DFT (r2SCAN) predicts that a neutral vacant Nb site (site 4 of 5) in monoclinic Nb9 Ta2 in C2/m (supercell of 33 atoms) has a mean outward shift of the defect site's first shell of neighbours of -0.104 Å and a largest shift of a host atom of 0.139 Å. DFT (r2SCAN) predicts that a neutral Al antisite on the Mn site (next to 4 Fe and 4 Mn) in cubic Al1 Fe1 Mn2 in F-43m (supercell of 32 atoms) has a mean outward shift of the defect site's first shell of neighbours of -0.019 Å and a largest shift of a host atom of 0.050 Å. DFT (r2SCAN) predicts that a neutral vacant Au site (14-fold site) in monoclinic Au8 Ca1 Pd4 in C2/m (supercell of 26 atoms) has a mean outward shift of the defect site's first shell of neighbours of -0.043 Å and a largest shift of a host atom of 0.228 Å. DFT (r2SCAN) gives a neutral vacant Pd site in monoclinic Au3 La2 Pd2 in C2/m (supercell of 28 atoms) a mean outward shift of the defect site's first shell of neighbours of -0.044 Å and a largest shift of a host atom of 0.135 Å. DFT (r2SCAN) gives a neutral vacant Y site in tetragonal Al8 Ni1 Y2 in P4/mmm (supercell of 33 atoms) a mean outward shift of the defect site's first shell of neighbours of -0.108 Å and a largest shift of a host atom of 0.147 Å. DFT (r2SCAN) predicts that a neutral vacant Hf site (14-fold site) in orthorhombic Co1 Hf3 in Cmcm (supercell of 24 atoms) (remark: doubtful: a label or description may not fit the structure that was computed) has a mean outward shift of the defect site's first shell of neighbours of -0.095 Å. hybrid DFT (HSE06) gives a neutral vacant Au site in orthorhombic Au1 Br3 Fr4 in Cmmm (supercell of 32 atoms) a mean outward shift of the defect site's first shell of neighbours of 0.026 Å and a largest shift of a host atom of 0.032 Å. DFT (r2SCAN) predicts that a neutral vacant Ga site in orthorhombic Ga2 Si1 V5 in Fmmm (supercell of 32 atoms) has a mean outward shift of the defect site's first shell of neighbours of -0.066 Å and a largest shift of a host atom of 0.240 Å. DFT (r2SCAN) gives a neutral Sb vacancy in La5As4Sb in Immm (50-atom cell) a mean outward shift of the defect site's first shell of neighbours of 0.038 Å and a largest shift of a host atom of 0.074 Å. DFT (r2SCAN) gives a neutral Mg-on-Pd antisite (site 4 of 5) in MgTiPd14 in P4/mmm (32-atom cell) a mean outward shift of the defect site's first shell of neighbours of 0.009 Å and a largest shift of a host atom of 0.153 Å. DFT (r2SCAN) gives a neutral Ge-on-Sb antisite in Au2GeSb in R-3m (28-atom cell) a mean outward shift of the defect site's first shell of neighbours of -0.116 Å and a largest shift of a host atom of 0.123 Å. DFT (r2SCAN) gives a neutral Ca antisite on the La site (site 1 of 4) in tetragonal Ca1 La9 Y2 in P4/mmm (supercell of 24 atoms) a mean outward shift of the defect site's first shell of neighbours of 0.058 Å and a largest shift of a host atom of 0.107 Å.